compound & symmetry & case & theory & remark & smallest-magnitude principal value of the ¹³⁹La hyperfine tensor [MHz] & ¹³⁹La A-tensor principal component (intermediate in magnitude) [MHz] & largest-magnitude principal value of the ¹³⁹La hyperfine tensor [MHz] \\
\hline
A-La2O3 & - & Ni incorporated on the La sublattice, charge -2, spin 1/2, about C1 symmetry, nucleus: La with 7 O at 2.37 to 2.74 Å and 1 Ni at 3.00 Å, 3.0 Å from the atom with the most spin & DFT-HSE06 & hardly checked against measurements for such a metal; the isotropic part lacks core polarization & -5.49 & -5.83 & -7.74 \\
ZrSiO4 & I41/amd & La on Zr's site next to N on O's site, charge +1, spin 1/2, about C1 symmetry, nucleus: La with 7 O at 2.29 to 2.47 Å and 1 N at 2.64 Å, part of the defect, 2.64 Å from the atom with the most spin & DFT-HSE06 & a lower, rearranged state exists; the isotropic part lacks core polarization & 15.3 & 15.5 & 86.4 \\